Calculated properties

Calculations on the (001) surface of BaS3 (space group P-421m) (ending in 2 S over S) with r2SCAN+rVV10 yield an out-of-plane displacement of outer sulfur atoms (positive away from the slab centre) of -0.12 Å.
With r2SCAN, we obtain for the (100) surface of NaCu(SO4)F (space group C2/c) (ending in O over O and NaCuSF) an out-of-plane displacement of outer oxygen atoms (positive away from the slab centre) of -0.01 Å.